Calculated properties

KSmSe2 (R-3m) by DFT (PBEsol) => cell length a 4.271 Å, cell parameter along the c axis 22.45 Å, mass per unit volume 4.880 g/cm3, mean NN distance 3.009 Å
hexagonal HfTe (P-6m2) by DFT (PBEsol) => density of states within about 0.2 eV of the Fermi energy 0.122 states/eV per atom, arithmetic mean of the Voigt and Reuss shear moduli 64.63 GPa, aggregate Young's modulus Y (VRH) 162.8 GPa, second-order elastic constant C11 154.4 GPa, second-order elastic constant C12 68.91 GPa, second-order elastic constant C13 96.25 GPa
rhombohedral Cd7Se5Te2 (R3m) by HSEsol => calculated minimum vertical band gap 0.789 eV
triclinic PbCuGeAs3 (P1) by BEEF-vdW (remark: doubtful: it includes the strain energy of another functional's geometry) => ΔE_mix vs. Cc CuGe2As3 and Cc CuPb2As3 7.064 meV atom⁻¹
HfZrMoIr (P4mm) by MACE-MPA-0 (machine-learned potential) => arithmetic mean of the Voigt and Reuss shear moduli 70.08 GPa, aggregate Young's modulus Y (VRH) 185.9 GPa, second-order elastic constant C11 287.0 GPa, second-order elastic constant C12 146.6 GPa, second-order elastic constant C13 108.2 GPa, second-order elastic constant C33 310.2 GPa
trigonal CGe6Si (P3m1) by GFN1-xTB (tight binding) => density of states within about 0.2 eV of the Fermi energy 0.158 states/eV per atom
hexagonal Mg3ZnSr3Si2 (P-62m), lattice fixed to that of Sr3ZnAl3Si2 by rev-vdW-DF2 => density of states within about 0.2 eV of the Fermi energy 0.661 states/eV per atom
monoclinic Zn3MgSeTe2S (Pm) by PET-OMat-S (machine-learned potential) => K_0 45 GPa